| Crystal | Symmetry | Case | observed | Functional | Remark | Result |
|---|---|---|---|---|---|---|
| Sr2PdAu5Ga2 | P4mm | - | - | DFT (r2SCAN) | - | heat of formation -0.62 eV/atom |
| strontium manganese oxide (Sr$_{3}$Mn$_{2}$O$_{7}$) | I4/mmm, #139 | Re on the Mn site, on 1 of 8 sublattice sites | - | PBE0 | not the ground state | calculated occupied-unoccupied gap 0.000 eV; total magnetic moment per cell 24 μB; maximum spin magnetic moment on a single atom 3.372 μB |
| magnesium palladium telluride (MgPd$_{7}$Te$_{2}$) | Fmmm, #69 | I on the Te site, on 1 of 6 sublattice sites | - | DFT (r2SCAN) | - | length of lattice vector a 5.676 Å; unit-cell edge length b 5.693 Å; lattice parameter c 22.34 Å; doped-site bond distance d$_{avg}$, averaged over the 8 nearest neighbours 2.837 Å; relative variation of the volume per atom 0.962 % |
| MgCd$_{5}$Y$_{3}$Ag$_{3}$ intermetallic | Imm2, #44 | - | - | DFT (r2SCAN) | - | v$_{t}$ (polycrystal) 1.809 km/s; Debye characteristic temperature from elastic data 217.0 K |
| Gd4Sb3 | I-43d | - | - | DFT (r2SCAN) | - | near-Fermi-level density of states (DOS, window half-width ≈ 0.4 eV) 0.401 states/eV per atom; spin polarisation of the electronic states near the Fermi level 42.64 %; maximum spin magnetic moment on a single atom 7.058 μB |
| barium nickel ruthenium germanide (BaNiRuGe$_{2}$) | I-4m2, #119 | - | - | DFT (PBEsol) | - | incompressibility 72 GPa |
| Rh$_{5}$Sn$_{3}$ intermetallic | Cmmm, #65 | Ag on the Rh site (next to 6 Rh and 6 Sn), on 1 of 20 sublattice sites | - | DFT (PBEsol) | - | near-Fermi-level density of states (DOS, window half-width ≈ 0.4 eV) 0.500 states/eV per atom |
| MnCo$_{4}$ intermetallic | I4/m, #87 | - | - | DFT (r2SCAN) | - | heat of formation -0.02 eV/atom |
| hP12-WB2 | P63/mmc | Co substituting for W, 1 in 16 | - | optB86b-vdW | doubtful: it includes the strain energy of another functional's geometry | substitutional energy 1.04 eV |
| scheelite-type LuVO4 | I41/a | - | LuVO4 (I41/amd): band gap 3.8 eV (single crystal) | HSE12s | - | calculated widest gap in the density of states around E$_{F}$ 4.441 eV; calculated occupied-unoccupied gap 4.441 eV |
| strontium rhodium boride (SrRh$_{2}$B$_{2}$) | Fddd, #70 | (010) surface, slab thickness = 4.7 Å | - | PET-OMat-S (machine-learned potential) | - | surface energy per unit area 1.19 J/m² |
| Cs4Fe2O5 | C2/c | Mg substituting for Fe, 1 in 8 | - | r2SCAN+rVV10 | not the ground state; doubtful: it includes the strain energy of another functional's geometry | substitutional energy -1.35 eV |
| manganese aluminum fluoride (MnAlF$_{5}$) | Cmcm, #63 | Ge on the Al site, on 1 of 6 sublattice sites | - | r2SCAN+rVV10 | - | substitutional energy 7.59 eV |
| IrNiO4 | P2/c | - | - | HISS | - | maximum spin magnetic moment on a single atom 1.586 μB |
| titanium vanadium nitride (TiVN) | P3m1, #156 | - | - | hybrid DFT (HSE06) | - | near-Fermi-level density of states (DOS, window half-width ≈ 0.2 eV) 0.258 states/eV per atom; average electron speed at the Fermi level 3.161 10⁵ m/s |
| iron cobalt silicide (Fe$_{8}$Co$_{2}$Si) | C2/m, #12 | - | - | DFT (r2SCAN) | - | near-Fermi-level density of states (DOS, window half-width ≈ 0.4 eV) 0.511 states/eV per atom; spin polarisation of the electronic states near the Fermi level -37.86 %; maximum spin magnetic moment on a single atom 2.830 μB |
| Sc$_{5}$As$_{4}$S (100) | I4/m, #87 | slab thickness = 8.5 Å | - | DFT (r2SCAN) | - | work function Φ 3.84 eV |
| ScCu$_{5}$ intermetallic | F-43m, #216 | - | - | hybrid DFT (HSE06) | - | heat of formation -0.16 eV/atom |
| Sc$_{7}$TaPt$_{2}$Pd$_{4}$Zn$_{2}$ | R3m, #160 | well-separated dopants | - | DFT (PBEsol) | - | near-Fermi-level density of states (DOS, window half-width ≈ 0.4 eV) 0.766 states/eV per atom |
| GeSeTe | C2, #5 | neutral Ge monovacancy, 36-atom cell, μ$_{i}$ = μ$_{i}$(pure element) | - | optPBE-vdW | doubtful: it includes the strain energy of another functional's geometry | E$_{f}$ 1.14 eV |
| Zn2In2O5 | R3m | (11-20) surface, 5.2 Å film | - | PBEsol+D3 | - | valence band maximum below the vacuum level 5.40 eV |
| Ba$_{2}$Pd$_{6}$SiP | R-3m, #166 | neutral Si-on-Pd antisite, 30-atom cell, μ$_{i}$ = μ$_{i}$(pure element) | - | DFT (PBEsol) | - | E$_{f}$ 0.78 eV |
| Sr$_{2}$CaYMg$_{8}$Pt$_{4}$ | Cm, #8 | - | - | DFT (PBEsol) | - | heat of formation -0.60 eV/atom |
| ZrIrCuAl intermetallic | F-43m, #216 | - | - | HSEsol | - | calculated electronic band gap 0.00 eV |